First-principles data

Q: What does r2SCAN give for Mo [#229] (pure shear stress on the (123) plane in the [11-1] direction)?
A: The min. Mo-Mo distance at max. stress (neighbors defined at zero strain) is 2.65 Å and the longest Mo–Mo bond length at peak stress (bonds as defined in the unstrained crystal) is 3.43 Å.